Computed values

Calculations on AgGa3AsPSe2 in Pm (2 + 2 superlattice) with HSE yield a formation energy of -0.5 eV/atom.
Calculations on SnGeS2 in Pmc21 (1 + 1 superlattice) with r²SCAN (remark: doubtful: it includes the strain energy of another functional's geometry) yield a formation energy of -0.4 eV/atom.
Calculations on BiKSTe in P21/m with GGA-PBEsol yield a formation energy of -0.7 eV/atom.
Calculations on NiPt2Ta in I4/mmm with WC yield a formation energy of -0.7 eV/atom.
Calculations on CdCrHf2 in P4/mmm with RPA@r²SCAN yield a formation energy of 0.0 eV/atom.
Calculations on PtPdV in Pmmn (2/2 superlattice) with rSCAN (remark: doubtful: it includes the strain energy of another functional's geometry) yield a formation energy of -0.4 eV/atom.
Calculations on AgAuP2O4 in Pm (2 + 2 superlattice) with LDA (remark: doubtful: it relaxed to a cell whose proportions differ from the given one's by over 8%) yield a formation energy of -1.3 eV/atom.
Calculations on B19 PdTi in Pmma with r²SCAN yield a formation energy of -0.6 eV/atom.
Calculations on CoNbSi in F-43m with LDA yield a formation energy of -0.7 eV/atom.
With vdW-DF-cx, we obtain for YLuTa2S8 in P2/m (1 + 1 superlattice) (remark: doubtful: it includes the strain energy of another functional's geometry) a formation energy of -1.6 eV/atom.
With GGA-PBEsol, we obtain for Ag2Mg2AsP in P4/nmm (2/2 superlattice) a formation energy of -0.3 eV/atom.
With LDA, we obtain for Al4PdNiMn2 in Pmmm (1/1 superlattice) a formation energy of -0.5 eV/atom.